Computed values

## Rb2Au2SnS4 [P-1, triclinic]
r2SCAN+rVV10 results
Sn 5p electron count per atom (filled states): 2.0
S 3p electron count per atom (filled states): 4.8
DOS-weighted average of E − E_VBM over occupied S 3p states: -2.31 eV

## LaScAs2 [R-3m, rhombohedral]
DFT-r2SCAN results
La 5d electron count per atom (filled states): 2.0
La 4f electron count per atom (filled states): 0.2
centroid of the occupied La 4f PDOS (EF = 0): -1.46 eV
Sc 3d electron count per atom (filled states): 1.6
As 4s electron count per atom (filled states): 1.6
centroid of the occupied As 4s PDOS (EF = 0): -10.04 eV

## Rb2PdBr2Cl2 [Cmmm, orthorhombic]
r2SCAN+rVV10 results
Cl 3p electron count per atom (filled states): 5.6
DOS-weighted average of E − E_VBM over occupied Cl 3p states: -2.41 eV

## KAgPuTeSe2 [P2_1/m, monoclinic]
r2SCAN+rVV10 results
K 3p electron count per atom (filled states): 6.0
centroid of the occupied K 3p PDOS (EF = 0): -13.77 eV
Ag 4d electron count per atom (filled states): 9.8
centroid of the occupied Ag 4d PDOS (EF = 0): -4.16 eV
Pu 6d electron count per atom (filled states): 2.4
Pu 5f electron count per atom (filled states): 5.1

## Ca2YScSe4 [P2/m, monoclinic]
DFT-r2SCAN results
Y 4d electron count per atom (filled states): 2.2
Sc 3d electron count per atom (filled states): 1.9
centroid of the occupied Sc 3d PDOS (EF = 0): -2.97 eV
Se 4p electron count per atom (filled states): 5.0
centroid of the occupied Se 4p PDOS (EF = 0): -4.81 eV

## SrAg2Al5 [Immm]
DFT-r2SCAN results
Ag 4d electron count per atom (filled states): 9.7
centroid of the occupied Ag 4d PDOS (EF = 0): -6.25 eV
Al 3p electron count per atom (filled states): 2.4
centroid of the occupied Al 3p PDOS (EF = 0): -3.46 eV

## C5H9NO6P2S [P-1, triclinic]
r2SCAN+rVV10 results
O 2p electron count per atom (filled states): 5.0
DOS-weighted average of E − E_VBM over occupied O 2p states: -2.96 eV
N 2p electron count per atom (filled states): 3.5
DOS-weighted average of E − E_VBM over occupied N 2p states: -6.18 eV
S 3p electron count per atom (filled states): 3.6
DOS-weighted average of E − E_VBM over occupied S 3p states: -3.26 eV

## YBi5 [Cmmm]
r2SCAN+rVV10 results
Y 4d electron count per atom (filled states): 2.2
centroid of the occupied Y 4d PDOS (EF = 0): -2.65 eV
Bi 6s electron count per atom (filled states): 1.9
centroid of the occupied Bi 6s PDOS (EF = 0): -11.03 eV
Bi 6p electron count per atom (filled states): 3.1
centroid of the occupied Bi 6p PDOS (EF = 0): -2.92 eV

## Hg3RuF6 [P-31m, trigonal]
DFT-r2SCAN results
Hg 5d electron count per atom (filled states): 10
centroid of the occupied Hg 5d PDOS (EF = 0): -6.85 eV
Ru 4d electron count per atom (filled states): 5.3
centroid of the occupied Ru 4d PDOS (EF = 0): -5.79 eV
F 2p electron count per atom (filled states): 5.5
centroid of the occupied F 2p PDOS (EF = 0): -4.89 eV

## (C6H18N2)Cl2 [P-1, triclinic]
r2SCAN+rVV10 results
Cl 3p electron count per atom (filled states): 5.7
DOS-weighted average of E − E_VBM over occupied Cl 3p states: -0.33 eV

## Ba4AsPBr2 [P2/m, monoclinic]
r2SCAN+rVV10 results
Ba 5p electron count per atom (filled states): 6.0
DOS-weighted average of E − E_VBM over occupied Ba 5p states: -12.86 eV
As 4s electron count per atom (filled states): 1.8
DOS-weighted average of E − E_VBM over occupied As 4s states: -8.27 eV
As 4p electron count per atom (filled states): 5.0
DOS-weighted average of E − E_VBM over occupied As 4p states: -0.34 eV

## calcium scandate [Fd-3m, cubic]
DFT-r2SCAN results
Sc 3d electron count per atom (filled states): 1.2
DOS-weighted average of E − E_VBM over occupied Sc 3d states: -1.98 eV
O 2p electron count per atom (filled states): 5.1
DOS-weighted average of E − E_VBM over occupied O 2p states: -1.47 eV

## MgAlF5 [C2/c, monoclinic]
DFT-r2SCAN results
Al 3p electron count per atom (filled states): 0.5
DOS-weighted average of E − E_VBM over occupied Al 3p states: -3.58 eV
F 2p electron count per atom (filled states): 5.7
DOS-weighted average of E − E_VBM over occupied F 2p states: -2.11 eV

## K4TlMn3Br12 [Im-3m, cubic]
r2SCAN+U+rVV10 results
K 3p electron count per atom (filled states): 6.0
DOS-weighted average of E − E_VBM over occupied K 3p states: -13.51 eV
Tl 6s electron count per atom (filled states): 1.6
DOS-weighted average of E − E_VBM over occupied Tl 6s states: -4.58 eV
Tl 6p electron count per atom (filled states): 1.2
Mn 3d electron count per atom (filled states): 5.2

## C18H15FN2O2 [P-1, triclinic]
r2SCAN+rVV10 results
C 2p electron count per atom (filled states): 2.8
DOS-weighted average of E − E_VBM over occupied C 2p states: -5.07 eV
H 1s electron count per atom (filled states): 0.7
DOS-weighted average of E − E_VBM over occupied H 1s states: -5.89 eV
O 2p electron count per atom (filled states): 4.4
DOS-weighted average of E − E_VBM over occupied O 2p states: -4.19 eV

## Ba6Co6O16F [Cm, monoclinic]
r2SCAN+U results
Ba 5p electron count per atom (filled states): 5.9
DOS-weighted average of E − E_VBM over occupied Ba 5p states: -11.18 eV
Co 3d electron count per atom (filled states): 6.9
DOS-weighted average of E − E_VBM over occupied Co 3d states: -4.04 eV
O 2p electron count per atom (filled states): 5.1
DOS-weighted average of E − E_VBM over occupied O 2p states: -2.81 eV